First-principles data

DFT (PBEsol) predicts that the (110) surface of CaNbO4 [P-1] (3.7 Å film) has an ionization potential (IP) of 6.0 eV.
DFT-LDA gives Mg2C3 [Pnnm] a theoretical energy gap of 1.5 eV.
HSE06 hybrid DFT predicts that a neutral vacancy on the Ti sublattice in Ti3Te [Pm-3n] (Ti-rich limit, 32-atom supercell) (remark: doubtful: it includes the strain energy of another functional's geometry) has a formation enthalpy of 1.0 eV.
DFT (PBEsol) predicts that vanadium incorporated on the Al sublattice in tau-MnAl [P4/mmm] (substitution level 1/16) (remark: doubtful) has a substitution energy of 0.2 eV.
HSE06 hybrid DFT predicts that a neutral As-on-Ga antisite (site 6 of 6) in InGa6As6Sb [Cm] (pure-element reservoirs, 42-atom supercell) (remark: doubtful: it includes the strain energy of another functional's geometry) has a formation enthalpy of 2.2 eV.
AM05 predicts that VRh [P4/mmm] has a density of states within about 0.4 eV of the Fermi energy of 1.088 states/eV per atom.
rVV10 gives 1T-PtS2 a VRH shear modulus G of 36.16 GPa, a VRH Young's modulus of 88.59 GPa, a stiffness matrix element C11 of 193.7 GPa, a stiffness matrix element C12 of 58.14 GPa, a stiffness matrix element C13 of 30.12 GPa and a stiffness matrix element C33 of 34.40 GPa.
r2SCAN meta-GGA predicts that a neutral vacancy on the C sublattice in Cs2MgFeC6N6 [Fm-3m] (pure-element reservoirs, 32-atom supercell) (remark: doubtful: it includes the strain energy of another functional's geometry) has a formation enthalpy of 3.3 eV.
HSE06 hybrid DFT predicts that the (11-20) surface of TaMoN [R3m] (5.9 Å film) has a vacuum work function of 3.2 eV.
DFT-LDA predicts that a neutral H interstitial defect in KLuO2 [P6_3/mmc] (pure-element reservoirs, 32-atom supercell) (remark: doubtful: it includes the strain energy of another functional's geometry) has a formation enthalpy of 2.4 eV.
r2SCAN+rVV10+SOC predicts that the NiTe(11-20) surface [R3m] (15.5 Å thick film) (remark: doubtful: it includes the strain energy of another functional's geometry) has a surface energy per unit area of 0.7 J m⁻².
HSE06 hybrid DFT predicts that a neutral vacancy on the Ni sublattice (next to 2 Ir, 2 Ni and 6 Si) in Ir3Ni5Si8 [Cm] (simulation box of 32 atoms) has a density of states within about 0.4 eV of the Fermi energy of 0.171 states/eV per atom.
DFT (PBEsol) predicts that a neutral Fe vacancy (site 2 of 3) in MnFe5Co6 [Immm] (24-atom cell) has a density of states within about 0.4 eV of the Fermi energy of 0.680 states/eV per atom, a spin polarization near the Fermi level of -10.45 %, a net spin magnetic moment per cell of 49.74 μ_B and a max. atomic spin moment m_s of 2.881 μ_B.
r2SCAN+D3(BJ) predicts that a neutral vacancy on the Mg sublattice (site 3 of 3) in Mg5VO6 [C2/m] (pure-element reservoirs, 36-atom supercell) has a formation enthalpy of 2.4 eV.
DFT (PBEsol) gives Al2In4N5As [Cm] a V/N of 15 Å^3/atom.
r2SCAN meta-GGA gives the mitrofanovite Pt3Te4(11-20) surface (10.0 Å thick film) a mean nearest-neighbour distance of 2.599 Å, a z_max − z_min of the slab's atomic positions of 8.630 Å and a minimum distance between any two atoms of 2.527 Å.
r2SCAN meta-GGA gives a neutral As vacancy in In2Al2P3As [Cmm2] (32-atom cell) an average outward breathing displacement of the defect's nearest neighbours of -0.231 Å and a maximum host-atom displacement Δr_max of 0.515 Å.
SevenNet-0 (machine-learned potential) gives Ga incorporated on the Nb sublattice in orthorhombic perovskite KNbO3 (substitution level 1/6) a substitution energy of 6.7 eV.
r2SCAN+rVV10 predicts that Na incorporated on the Zr sublattice in cubic BaZrO3 [Pm-3m] (substitution level 1/8) (remark: doubtful: the moment doesn't fit the electron count, so bands are partly filled on this k-mesh) has a net spin magnetic moment per cell of 2.851 μ_B and a max. atomic spin moment m_s of 0.378 μ_B.
DFT-LDA gives the Mg2In3(0001) surface [R-3m] (12.2 Å thick film) a vacuum work function of 4.4 eV.
TASK gives the (100) surface of HfAsP [P4/nmm] (10.7 Å film) a vacuum work function of 4.1 eV.
r2SCAN+SOC gives Pb substituting for Al in Al2C [P63/mmc] (1 in 36) a density of states within about 0.4 eV of the Fermi energy of 0.111 states/eV per atom.
HSE06 hybrid DFT predicts that SrRhAuGa2 [P4/nmm] has a density of states within about 0.4 eV of the Fermi energy of 0.325 states/eV per atom.
HSE06 hybrid DFT gives a neutral vacancy on the Au sublattice in Au2SnSb2 [R-3m] (simulation box of 35 atoms) a density of states within about 0.4 eV of the Fermi energy of 0.416 states/eV per atom.
vdW-DF2 predicts that Mg2GeO4 [Fddd] (remark: doubtful: it includes the strain energy of another functional's geometry) has an E_form of -2.5 eV atom⁻¹.
DFT (PBEsol) gives Re incorporated on the Ti sublattice in C15 TiCo2 (doped with 25% rhenium) a density of states within about 0.4 eV of the Fermi energy of 1.482 states/eV per atom, a spin polarization near the Fermi level of -15.33 %, a net spin magnetic moment per cell of 4.138 μ_B and a max. atomic spin moment m_s of 0.575 μ_B.
r2SCAN+D3(BJ)-ATM gives the BaSr2Pd2(110) surface [Cmc2_1] (13.2 Å thick film) a surface energy per unit area of 0.7 J m⁻².
PET-OMAD-S (machine-learned potential) gives Cl incorporated on the Te sublattice (next to 3 Be and 1 Zn) in Be3HgZn2Te6 [P3m1] (substitution level 1/18) a substitution energy of 0.2 eV.
r2SCAN meta-GGA predicts that the (11-20) surface of CuGaSn [R-3m] (10.7 Å film) (remark: doubtful) has a density of states within about 0.2 eV of the Fermi energy of 0.329 states/eV per atom.
OFR2 gives a neutral Zr-on-Sb antisite in Zr6GeSb2 [P31m] (pure-element reservoirs, 27-atom supercell) (remark: doubtful: it includes the strain energy of another functional's geometry) a formation enthalpy of 3.7 eV.
HSE06 hybrid DFT gives Hf2PdCu2 [P4/mbm] a theoretical energy gap of 0.0 eV.
MACE-MPA-0 (machine-learned potential) gives NiAg2Cu3Ir [Cm] a bulk elastic modulus of 137 GPa.